* KTlI₂ in P-3m1: GGA-PBE lattice constant a 4.957 Å, lattice constant c 8.590 Å, density 4.517 g/cm³, mean distance to the nearest neighbour 3.578 Å
* WMoZn₁₂ in R-3m, -4.5% isotropic strain within the (0001) plane: GGA-PBE lattice constant a 5.195 Å, lattice constant c 27.30 Å, density 8.308 g/cm³, mean distance to the nearest neighbour 2.596 Å, shortest distance from Mo to its first shell of neighbours 2.598 Å, longest distance from Mo to its first shell of neighbours 2.724 Å
* TiCoAgAl in P4mm, -3.6% isotropic strain within the (001) plane: GGA-PBEsol lattice constant a 2.738 Å, lattice constant c 7.332 Å, density 7.302 g/cm³, mean distance to the nearest neighbour 2.529 Å, shortest distance from Al to its first shell of neighbours 2.436 Å, longest distance from Al to its first shell of neighbours 3.073 Å
* CrSb₂ in Pnn2, under uniaxial strain of -2.4% in the [010] direction: GGA-PBEsol lattice constant a 6.008 Å, lattice constant b 6.638 Å, lattice constant c 3.258 Å, density 7.553 g/cm³, mean distance to the nearest neighbour 2.645 Å, shortest distance from Cr to its first shell of neighbours 2.645 Å; vs lab value: unstrained CrSb2 (loellingite, Pnnm): density 7.25 g/cm³ (80 K)
* CsKMoF₆ in F-43m, under uniaxial strain of +2.4% in the [111] direction: LDA lattice constant a 8.486 Å, density 4.154 g/cm³, mean distance to the nearest neighbour 2.170 Å, shortest distance from F to its first shell of neighbours 1.943 Å, longest distance from F to its first shell of neighbours 1.944 Å, mean transverse strain -0.782 %
* YScTi₂O₇ in C2, under uniaxial strain of +1% in the [100] direction: GGA-PBEsol lattice constant a 6.577 Å, lattice constant b 9.029 Å, lattice constant c 5.167 Å, density 3.755 g/cm³, mean distance to the nearest neighbour 1.887 Å, shortest distance from Sc to its first shell of neighbours 2.078 Å
* HfZrO₄ in P2₁/c, -1.5% isotropic strain within the (001) plane: GGA-PBEsol lattice constant a 5.728 Å, lattice constant b 4.766 Å, lattice constant c 5.869 Å, density 7.468 g/cm³, mean distance to the nearest neighbour 2.069 Å, shortest distance from Zr to its first shell of neighbours 2.073 Å
* PrV4P12 in Immm: GGA-PBE lattice constant a 8.203 Å, lattice constant b 8.304 Å, lattice constant c 8.345 Å
* HfZrSe₂Te₂, 2D sheet, uniaxial ε = +2% along the shortest lattice translation: GGA-PBE lattice constant a 3.905 Å, lattice constant b 6.703 Å, mean distance to the nearest neighbour 2.767 Å, height between the outermost atoms 3.707 Å, shortest distance from Te to its first shell of neighbours 2.898 Å, longest distance from Te to its first shell of neighbours 2.917 Å
* rhombohedral LaFeO3 in R-3c, no spin: GGA-PBE lattice constant a 5.491 Å, lattice constant c 13.07 Å, density 7.088 g/cm³, mean distance to the nearest neighbour 2.043 Å; vs lab value: LaFeO3 (perovskite, Pnma): density 6.631 g/cm³ (from unit-cell volume)
* Ca2NCl in R-3m, -2% uniaxial strain along [0001]: GGA-PBEsol lattice constant a 3.627 Å, lattice constant c 19.19 Å, density 2.953 g/cm³, mean distance to the nearest neighbour 2.535 Å, shortest distance from Cl to its first shell of neighbours 2.891 Å, longest distance from Cl to its first shell of neighbours 2.891 Å; vs lab value: unstrained Ca2NCl (R-3m): a = 3.666, c = 19.711 Å
* C40 TaSi₂, under uniaxial strain of -3% in the [1-100] direction: r²SCAN lattice constant a 4.682 Å, lattice constant c 6.586 Å, density 9.287 g/cm³, mean distance to the nearest neighbour 2.565 Å, shortest distance from Ta to its first shell of neighbours 2.596 Å, longest distance from Ta to its first shell of neighbours 2.818 Å; vs lab value: unstrained TaSi2 (P6222): density 9.1 g/cm³ (ceramic, 298 K); unstrained TaSi2 (hexagonal, P6222): a = 4.749, c = 6.609 Å (reaction layer in SiC/Ta/SiC diffusion-bonded joint, X-ray diffraction)
* Ge₂BiSbS₅ in Cm, under uniaxial strain of -0.5% in the [001] direction: r²SCAN lattice constant a 12.37 Å, lattice constant b 5.517 Å, lattice constant c 8.650 Å, density 4.724 g/cm³, mean distance to the nearest neighbour 2.467 Å, shortest distance from Ge to its first shell of neighbours 2.348 Å
* Ni₃PdSi₄ in Pm: GGA-PBEsol lattice constant a 5.207 Å, lattice constant b 3.393 Å, lattice constant c 5.671 Å, density 6.543 g/cm³, mean distance to the nearest neighbour 2.298 Å, β of the conventional cell 90.29 °
* K2PtF6 in P-3m1: GGA-PBE lattice constant a 5.911 Å, lattice constant c 4.782 Å, density 4.444 g/cm³, mean distance to the nearest neighbour 2.187 Å; vs lab value: a = 5.76, c = 4.64 Å (trigonal)
* HfNb₃O₈ in C2/m: GGA-PBEsol lattice constant a 9.728 Å, lattice constant b 6.045 Å, lattice constant c 4.841 Å, density 6.827 g/cm³, mean distance to the nearest neighbour 2.032 Å, β of the conventional cell 90.73 °
* CaY₂CrO₆ in R-3: GGA-PBEsol lattice constant a 5.682 Å, lattice constant c 13.36 Å, density 4.880 g/cm³, mean distance to the nearest neighbour 2.015 Å, shortest distance from Cr to its first shell of neighbours 1.919 Å, longest distance from Cr to its first shell of neighbours 1.919 Å
* GeSi₂ in P3m1: GGA-PBE lattice constant a 3.926 Å, lattice constant c 9.617 Å, density 3.332 g/cm³, mean distance to the nearest neighbour 2.392 Å
* Ta₂Pt₂SSe₇ in Pm: PBE+D3(BJ) lattice constant a 6.039 Å, lattice constant b 3.549 Å, lattice constant c 11.54 Å, density 8.976 g/cm³, mean distance to the nearest neighbour 2.502 Å, β of the conventional cell 91.24 °
* RuNiAl₂ in P4mm, under uniaxial strain of +0.5% in the [001] direction: GGA-PBE lattice constant a 2.995 Å, lattice constant c 17.29 Å, density 6.865 g/cm³, mean distance to the nearest neighbour 2.544 Å, shortest distance from Ru to its first shell of neighbours 2.540 Å, longest distance from Ru to its first shell of neighbours 3.066 Å
* Al₄P₃As in Cm, +2.4% isotropic strain within the (001) plane: GGA-PBE lattice constant a 13.35 Å, lattice constant b 4.026 Å, lattice constant c 6.711 Å, density 2.589 g/cm³, mean distance to the nearest neighbour 2.412 Å, shortest distance from P to its first shell of neighbours 2.387 Å
* Mn2PdZn in P4/mmm: GGA-PBE lattice constant a 3.164 Å, lattice constant c 5.825 Å, density 8.021 g/cm³, mean distance to the nearest neighbour 2.663 Å, shortest distance from Mn to its first shell of neighbours 2.657 Å, longest distance from Mn to its first shell of neighbours 3.164 Å
* LaYBr₃Cl₃ in P-6: GGA-PBE lattice constant a 7.856 Å, lattice constant c 4.205 Å, density 4.240 g/cm³, mean distance to the nearest neighbour 2.940 Å, shortest distance from La to its first shell of neighbours 3.049 Å, longest distance from La to its first shell of neighbours 3.111 Å
* WReS₂Se₂ in P-6m2, at a pressure of 2 GPa: PBE+D3(BJ) lattice constant a 3.234 Å, lattice constant c 11.93 Å, density 9.103 g/cm³, mean distance to the nearest neighbour 2.454 Å, shortest distance from W to its first shell of neighbours 2.523 Å, longest distance from W to its first shell of neighbours 2.523 Å
* Pt₂CuAl in P4/mmm, under uniaxial strain of +3% in the [110] direction: LDA lattice constant a 3.968 Å, lattice constant c 3.402 Å, density 14.90 g/cm³, mean distance to the nearest neighbour 2.614 Å, shortest distance from Al to its first shell of neighbours 2.614 Å, longest distance from Al to its first shell of neighbours 2.848 Å
* Ta₂O₅ in Pmm2, +3% isotropic strain within the (100) plane: GGA-PBE lattice constant a 3.845 Å, lattice constant b 7.639 Å, lattice constant c 6.418 Å, density 7.786 g/cm³, mean distance to the nearest neighbour 1.941 Å, shortest distance from O to its first shell of neighbours 1.904 Å; vs lab value: unstrained Ta2O5 (phase not stated): density 8.2 g/cm³ (printed as specific gravity)
* Sr₄Sc₂Co₂O₉ in Fmmm: PBE+U lattice constant a 8.114 Å, lattice constant b 8.297 Å, lattice constant c 15.47 Å
* Ni₆AuCu₂Sn₃ in P-3m1: GGA-PBEsol lattice constant a 4.211 Å, lattice constant c 10.40 Å, density 10.73 g/cm³, mean distance to the nearest neighbour 2.540 Å, shortest distance from Sn to its first shell of neighbours 2.526 Å, longest distance from Sn to its first shell of neighbours 3.021 Å
* Al2PAs in P-4m2: GGA-PBEsol lattice constant a 3.943 Å, lattice constant c 5.572 Å, density 3.065 g/cm³, mean distance to the nearest neighbour 2.400 Å
* InBN₂ in R3m: GGA-PBEsol lattice constant a 3.044 Å, lattice constant c 15.50 Å, density 6.154 g/cm³, mean distance to the nearest neighbour 1.699 Å
* CoZnOTe in R3m, -0.5% biaxial strain in the (0001) plane: GGA-PBE lattice constant a 3.480 Å, lattice constant c 19.25 Å, density 6.611 g/cm³, mean distance to the nearest neighbour 2.095 Å, shortest distance from O to its first shell of neighbours 1.970 Å, longest distance from O to its first shell of neighbours 2.025 Å
* HfN in P6₃/mmc, under uniaxial strain of +0.8% in the [0001] direction: GGA-PBE lattice constant a 3.145 Å, lattice constant c 5.483 Å, density 13.61 g/cm³, mean distance to the nearest neighbour 2.275 Å, shortest distance from Hf to its first shell of neighbours 2.275 Å, longest distance from Hf to its first shell of neighbours 2.275 Å; vs lab value: unstrained HfN (Fm-3m): density 14 g/cm³